Calculated properties

| crystal | symmetry | functional | result | experimental value |
|---|---|---|---|---|
| Ta4Co3 | P6/mmm | r²SCAN | crystal density 14.64 g/cm3; atomisation energy per atom 6.67 eV atom⁻¹; DOS(E_F) 1.01 per eV per atom | - |
| V3O5(OH) | Cm | HSE06 | formation enthalpy -2.37 eV atom⁻¹ | - |
| Ba3SrCuO5 | Imm2 | r²SCAN | formation enthalpy -2.44 eV atom⁻¹ | - |
| MnAu2Zn | Fm-3m | PBE | largest local moment 3.90 Bohr magnetons; saturation magnetisation μ_0M_s 0.73 T; abs(P(E_F)) 30 %; energy of the lowest non-ferromagnetic order relative to the ferromagnetic state 28 meV per magnetic atom | MnAu2Zn (B2, Pm-3m): saturation moment per atom 1.15 μB |
| Hg3Zn2Te5 | Imm2 | r²SCAN+rVV10 | bulk modulus 46 GPa | - |
| Cs3GaCl6 | F-43m | r²SCAN | bulk modulus 15 GPa | - |
| thallium tetrachloroaurate (TlAuCl4) | C2/c | r²SCAN+rVV10 | magnetization M 0.00 μ_B/atom | - |
| Ba2HfTiSe6 | P3m1 | HSEsol | formation enthalpy -1.77 eV atom⁻¹ | - |